Simulation summary

According to HSE06 on r²SCAN geometries, an O atom (bonded to 1 In, 2 Ga and 1 Zn; 3.18 Å from the defect) at an O vacancy holding two H (charge +2; as one H on metal and a hydroxyl; the missing O was bonded to 3 In; nearest metals In at 2.0 Å, In at 2.2 Å, In at 2.2 Å, Ga at 3.0 Å and Zn at 3.1 Å) in amorphous multicomponent oxide with In, Ga and Zn cations in a mole ratio of 4:2:3 (remark: such values missed their lab check; a learned potential made the glass) has a ¹⁷O quadrupolar coupling constant C_Q of -1.82 MHz.
At the transition-state theory on RPBE//r²SCAN+rVV10 level, the etch step (*Ge)2(*GeH)GeH + NH3(g) → (*Ge)2GeH(NH2) + *GeH2 (NH3 breaking the Ge-Ge dimer bond) on Ge(100)-(2×1), with one H on each dimer atom (1.28 nm² cell) (remark: r2SCAN+rVV10 missed its lab check on barriers) shows a log10 of the reaction rate per free site in s⁻¹ from the gas phase at 1 Torr and 25 °C of -16.6, a log10 of the reaction rate per free site in s⁻¹ from the gas phase at 1 Torr and 250 °C of -8.0 and a log10 of the reaction rate per free site in s⁻¹ from the gas phase at 1 Torr and 600 °C of -3.3.
At the DD-PBE0 on HSE06 geometries level, a substitutional magnesium impurity in cubic C (space group Fd-3m) (charge +1, spin 3/2, about Td symmetry, nucleus: C with 4 C at 1.52 to 1.55 Å, 2.31 Å from the atom with the most spin, mean of 12 alike) shows a carbon-13 contact hyperfine coupling of 8.83 MHz, a b(¹³C) (where A∥ = a + 2b) of 1.93 MHz and a Voronoi spin population of the atom of 0.041 electrons.
At the transition-state theory on ωB97M-V//r²SCAN+rVV10 with a CCSD(T) cluster correction level, the reaction O-SiMe3* + OH → O-SiMe2(OH)* + Me (ligand's substitution by a radical; following O-H* + SiMe3(NMe2) → O-SiMe3* + HNMe2; the grafted Si is bonded to one O of the surface) on alpha-cristobalite SiO2 (101) surface, single silanol coverage 4.9 /nm² (1.63 nm² supercell) (remark: not checked against measurements; a barrierless path may exist; other bonds change too) shows a log10 of the reaction rate per free site in s⁻¹ from the gas at 1 Torr and 100 °C of -1.2, a log10 of the reaction rate per free site in s⁻¹ from the gas at 1 Torr and 200 °C of -0.4, a log10 of the reaction rate per free site in s⁻¹ from the gas at 1 Torr and 300 °C of 0.1 and a log10 of the reaction rate per free site in s⁻¹ from the gas at 1 Torr and 400 °C of 0.5.
At the transition-state theory on r²SCAN+rVV10 level, the reaction Si-H + NH3 → Si-NH2 + H2 of one molecule with one Si-H bond in hydrogenated amorphous silicon carbonitride (a-SiCN:H, 39 at.% H, Si36N22C28H54 cell) (one representative scissile bond of 1.47 Å, first coordination shells: 1 H and 3 N around the attacked Si, 1 Si around the leaving H) (remark: not checked against measurements; the glass is a bond-switching model; no tunnelling or back reaction) shows a lg A at 900 °C (prefactor A in s⁻¹, incl. ZPVE contribution) of 10.9.
According to DFT-HSE06, an oxygen interstitial in orthorhombic HfO2 (space group Pca2_1) (charge +1, spin 1/2, about C1 symmetry, nucleus: Hf with 7 O at 2.03 to 2.25 Å, 4.56 Å from the atom with the most spin) (remark: this charge is never the stable one; the electron may be partly the host's own; the isotropic part lacks core polarization) has a ¹⁷⁷Hf A-tensor eigenvalue of smallest magnitude of 4.13 MHz, a hafnium-177 hyperfine interaction tensor eigenvalue with the middle absolute value of 4.18 MHz and a ¹⁷⁷Hf A-tensor eigenvalue of largest magnitude of 6.71 MHz.
At the HSE06 on r²SCAN geometries level, an O atom (bonded to 3 In and 1 Ga; 2.70 Å from the defect) at an O vacancy (charge +2; the missing O was bonded to 3 In and 1 Ga; nearest metals In at 2.2 Å, In at 2.4 Å, Ga at 2.6 Å, In at 2.8 Å and In at 3.8 Å) in amorphous In-Ga-Zn oxide (In:Ga:Zn = 4:1:1) (remark: such values missed their lab check; a learned potential made the glass) shows a ¹⁷O quadrupolar coupling constant C_Q of 3.93 MHz.
According to DFT-r2SCAN, an ordered alloy with Sc on 1 of 2 Ga sites in GaN (space group P63mc) (wurtzite structure, neutral GaScN2 cell of symmetry P3m1, Sc fills whole (0001) planes, in tension along [0001], other stresses relaxed) (remark: on a k-mesh that may miss the band edges) has a calculated bandgap between the highest occupied and lowest unoccupied states when strained 0% in tension (zero if the guest species contributes free carriers) of 2.61 eV, a calculated bandgap between the highest occupied and lowest unoccupied states when strained 1% in tension (zero if the guest species contributes free carriers) of 2.64 eV, a calculated bandgap between the highest occupied and lowest unoccupied states when strained 2.5% in tension (zero if the guest species contributes free carriers) of 2.65 eV, a calculated bandgap between the highest occupied and lowest unoccupied states when strained 5% in tension (zero if the guest species contributes free carriers) of 2.59 eV, a calculated bandgap between the highest occupied and lowest unoccupied states when strained 7.5% in tension (zero if the guest species contributes free carriers) of 2.50 eV and a calculated bandgap between the highest occupied and lowest unoccupied states when strained 10% in tension (zero if the guest species contributes free carriers) of 2.38 eV.
According to r²SCAN+rVV10, Ti-doped orthorhombic Pbcn HfO2 with 6.25% of cation sites doped (in-plane lattice fixed to the polar phase's (111) plane at +3% biaxial strain, most stable orientation of this phase, one Hf30Ti2O64 special quasirandom structure) (remark: not checked against measurements) has a pseudocubic short-axis length of 4.977 Å, an intermediate pseudo-cubic cell parameter of 5.177 Å and a maximum pseudocubic lattice parameter of 5.563 Å.
At the HSE06 on r²SCAN geometries level, an O atom (bonded to 1 In, 1 Ga and 1 Zn; 3.08 Å from the defect) at an O vacancy holding one H (charge +1; as H on metal; the missing O was bonded to 2 In and 1 Ga; nearest metals Ga at 1.9 Å, In at 2.3 Å, In at 2.6 Å, Zn at 2.8 Å and In at 3.1 Å) in amorphous InGaZnO4 cooled from the melt at 270 K/ps (remark: such values missed their lab check; a learned potential made the glass) shows a ¹⁷O quadrupolar coupling constant C_Q of 5.10 MHz.
At the HSE06 (relaxed in HSE06) level, two H sitting in one O vacancy of amorphous In2O3 (remark: a learned potential made the glass; not checked against measurements; in r2SCAN it would probably ionise first at some sites) shows a lowest single-hop barrier, standard deviation over sites (q = 0, H moves among the metals) of 0.46 eV.
At the r²SCAN+rVV10 with PBEsol's Born charges and ε∞ level, the 12-formula-unit rutile TiO2 cell containing 3 Sc in place of Ti and 1 more in interstitial positions (lowest-energy ordering found, stress-free lattice, symmetry P1, ideal rutile axes chosen so that a ≤ b, single domain, mechanically clamped response at 0 K) (remark: this method missed its lab check; the rutile cell can't hold a distortion that may lower it; undoped rutile TiO2 comes out much too soft) shows an effective k value along c over ±1 MV/cm of 75.8, a dielectric polarization induced by a c-axis bias of 1 MV/cm of the stiffer polarity of 6.28 μC cm⁻², an energy-storage density W at E = 1 MV/cm (E ∥ c, stiffer polarity) of 3.09 J/cm³, an induced polarization at 1 MV/cm in the softer direction along the c axis of 6.96 μC cm⁻² and an energy stored per unit volume at 1 MV/cm with the field along c in the more easily polarised sense of 3.54 J/cm³.